cubic In₂O₃, carbon–hydrogen defect pair (C_O–Hᵢ), charge 0, spin 1/2, about C1 symmetry, nucleus: In with 5 O at 2.14 to 2.26 Å and 1 C at 2.20 Å, 2.2 Å from the atom with the most spin; DFT-HSE06 (remark: this charge is never the stable one); e²Qq/h of ¹¹⁵In: -284 MHz; η: 0.61; site spin magnetisation (Voronoi-cell integration): 0.014 electrons; s-projected spin magnetization within the atom's PAW sphere: -0.001 electrons; l = 1 component of the spin population in the atom's PAW sphere: 0.007 electrons; d-orbital spin population in the atom's PAW sphere: 0.007 electrons